Relaxed structures from a DFT study of the gas-phase ligand exchange MoBr4 + SiH2Cl2 → MoHBr3 + SiHBrCl2

They can include metastable forms and fragments. Learned potentials proposed many of the starting structures.

The reactants' complex (4 Br, 2 Cl, 2 H, 1 Mo and 1 Si atoms, triplet), relaxed in ωB97X-D3(BJ):
10
pbc="F F F"
Mo -0.477 0.342 -1.662
Br 1.282 1.249 -2.976
Br -2.201 0.531 -3.294
Br -0.605 -2.02 -1.378
Br -1.51 1.701 -0.002
Cl 1.539 0.157 0.161
Si 0.621 -0.5 1.911
H 1.479 -1.583 2.42
H -0.747 -0.915 1.59
Cl 0.62 1.037 3.231
